Simulation summary

F6LuTl in No. 174
functional: r²SCAN
computed band gap volume deformation potential: -1.91 eV
bandgap shift per unit pressure: 24.1 meV per GPa
computed direct-gap volume deformation potential a_V: -1.69 eV

tetragonal lanthanum oxyfluoride
functional: r²SCAN
computed band gap volume deformation potential: -1.58 eV
bandgap shift per unit pressure: 13.8 meV per GPa
computed direct-gap volume deformation potential a_V: -1.58 eV

magnesium germanium phosphide in No. 33
functional: r2SCAN+rVV10
computed band gap volume deformation potential: -0.43 eV
bandgap shift per unit pressure: 6.0 meV per GPa
computed direct-gap volume deformation potential a_V: -0.83 eV

CuLiO in No. 139
functional: r2SCAN+rVV10
computed band gap volume deformation potential: 2.05 eV
bandgap shift per unit pressure: -25.3 meV per GPa
computed direct-gap volume deformation potential a_V: 1.31 eV